Calculated properties

formula	space group	functional	reflectance (450 nm) [%]	reflectance (550 nm) [%]	reflectance (633 nm) [%]	reflectance (650 nm) [%]
NbCrGaC	P-3m1	r2SCAN meta-GGA	50	54	50	50
Ba2PtAs2	C2/m	r2SCAN+rVV10	37	37	37	38